1. orthorhombic Ca<sub>2</sub>PtO<sub>4</sub> (100) in Pbam, 5.7 Å film: HSE calculated minimum direct energy gap 1.522 eV
2. monoclinic ordered MoS<sub>1.5</sub>Te<sub>0.5</sub> in C2/m: DFT-LDA calculated largest spacing between adjacent energy levels near the Fermi level 0.515 eV, calculated highest occupied to lowest unoccupied eigenvalue gap 0.515 eV
3. rhombohedral ordered Hg<sub>0.2</sub>Zn<sub>0.8</sub>S<sub>0.6</sub>Te<sub>0.4</sub> (11-20) in R3m, 6.1 Å film: HSE CBM depth below vacuum 3.59 eV
4. monoclinic Al<sub>2</sub>Se<sub>5</sub> in C2/m: N12-SX calculated energy gap 2.20 eV